Computed values

With r²SCAN, we obtain for interstitial H in amorphous In-Ga-Zn-O with an In:Ga:Zn atomic ratio of 1:3:6 (154-atom sample no. 1) (remark: a learned potential made the glass; the activation energy is too high, to judge by measurements) a minimax barrier for long-range diffusion starting at the lowest-energy site, charge state +1 of 1.18 eV.
Calculations on the encounter complex for gas-phase conversion of Al(CH3)2Cl and SiCl(CH3)3 into Al(CH3)Cl2 and Si(CH3)4 by ligand exchange (singlet) with ωB97X-D3(BJ) yield an Al-C bond length (bond that breaks during the reaction) of 1.95 Å, a Mayer bond order of the Al–C bond broken in the reaction of 1.09, a Si-Cl bond length (bond that breaks during the reaction) of 2.14 Å, a Mayer bond order of the Si–Cl bond broken in the reaction of 0.86, an Al–Cl distance (bond formed in the reaction) of 2.50 Å and an aluminum-chlorine bond order from Mayer analysis for the bond that the reaction forms of 0.38.
Calculations on an N atom (bonded to 2 C and Zr) of intact adsorbed Zr(NEtMe)4 on bare cubic TaN(100), distorted (coverage 0.65 per nm²) with PBEsol ΔSCF on r2SCAN+rVV10 geometries (remark: its lab check passed, but had no case like this; the thin slab distorts; the surface is metastable, as it has a lower form; the slab is probably too thin, so it may be 0.4 eV off; the hole is probably overscreened in this small cell; a charge-transfer final state, so the main line may lie higher) yield a N 1s BE (vs. E_F, one-point calibration to experiment) of 398.79 eV and a ΔBE(N 1s) vs. the substrate peak of 0.16 eV.
Calculations on the etch step H(g) → H (on the site's own Ge), with the surface's Ge-Si and Ge-Cl parted, and Si-Cl formed (the first reaction of H• near the Ge-Si back bond of (*Si)GeCl3; once the site has reacted with 2 Cl2) on Si0.5Ge0.5(100)-(2×1), with one Cl on each dimer atom (at a site where one Ge atom starts bonded to Cl at 2.17, Cl at 2.17, Cl at 2.17, Si at 2.52 Å, 1.22 nm² cell) with r2SCAN+rVV10 (remark: this method missed its lab check on barriers; another bond may react more easily; includes the strain of a crowded layer; one random arrangement of the alloy; semilocal DFT tends to lower or remove radicals' barriers; the path was followed in a higher electronic state) yield an activation barrier relative to the adsorbed state of 0.24 eV, a relative energy of the transition state, with the separated reactants as zero of 0.18 eV, a reverse reaction barrier of 1.85 eV and an E_a,overall (largest rise from any state to a later one) of 0.24 eV.
With r2SCAN+rVV10, we obtain for diffusion of the interstitial N along the coincidence interface of C54 TiSi2(001) with two sheets of graphene (matched at 1:4 surface cells, rotated by 0.1°, graphene strained by -2.8% and -3.4%, with a the shortest axis and c the longest) (remark: the same calculation in r2SCAN missed its lab check; an idealized interface) a migration energy along [110] of 1.76 eV, an activation energy for in-plane migration normal to [110] of 1.76 eV, an excess migration barrier over bulk for the easiest direction of 0.81 eV and a migration barrier in the easiest direction minus the bulk's, plus the segregation energy of -1.12 eV.
Calculations on an Al-for-Sc substitution neighboring a F-for-O substitution in C-type scandium(III) oxide (charge -1, on the Sc site with 6 O at 2.12 Å) with r²SCAN (remark: such values missed their lab check) yield an initial-state O 1s BE shift vs. pristine bulk (one atom at 2.0 Å from the defect center, lower-valued of 2 distinct environments there) of -0.34 eV, an initial-state ΔE_B(O 1s) w.r.t. perfect crystal (one atom at r = 2.0 Å from defect center, higher-valued of 2 site types at this r) of -0.21 eV, an O 1s ΔBE (initial state, defective minus perfect crystal, 2-atom average at 2.2 Å from the defect center) of -0.27 eV, an O 1s XPS binding energy shift from the pristine host (initial-state approximation, one atom 2.8 Å away from the defect center) of -0.15 eV, an O 1s XPS binding energy shift from the pristine host (initial-state approximation, one atom 3.3 Å away from the defect center) of -0.20 eV and an initial-state O 1s BE shift vs. pristine bulk (one atom at 3.4 Å from the defect center, lower-valued of 2 distinct environments there) of -0.34 eV.
With r²SCAN, we obtain for a Zn atom (bonded to 5 O; 3.81 Å from the defect) at interstitial H (charge -1; as H on metal; nearest metals Zn at 1.6 Å, In at 1.9 Å, Zn at 2.7 Å, Zn at 3.0 Å and Zn at 3.1 Å) in amorphous In-Zn oxide (In:Zn = 1:3) (remark: such values missed their lab check; a learned potential made the glass; usually not the lowest form at this charge) a C_Q (e²qQ/h) of ⁶⁷Zn of 6.9 MHz and an electric-field-gradient (EFG) asymmetry η of 0.87.
With PBEsol ΔSCF on r2SCAN+rVV10 geometries, we obtain for a surface Ti atom (bonded to 8 Si, and to N of the adsorbate; 0.1 Å above the adsorbate-free surface's top heavy atom; one of 2 alike) beside intact adsorbed Ti(NMe2)4 on bare C54-TiSi2(001) (coverage 0.64 per nm²) (remark: its lab check passed, but had no case like this; the thin slab distorts; the surface is metastable, as it has a lower form; partly dissociated, with a bond stretched by over 18%) a ΔBE(Ti 2p3/2) vs. the substrate peak of 0.76 eV.